Computed values

Task: estimate the GGA-PBEsol result for a (100)-oriented YbMn2Ge2 surface (space group I4/mmm, No. 139) (film 5.8 angstroms in thickness).
Answer: mean distance to the nearest neighbour 2.497 Å, distance between the film's outermost nuclei 4.034 Å and shortest distance between two atoms 2.356 Å

Q: What does HSE give for a substitutional lead impurity at the aluminum site (Pb_Al) (site 3 of 3) in h-TiAl2 (substitution level 1/24)?
A: The density of states within about 0.4 eV of the Fermi level is 0.304 states/eV per atom.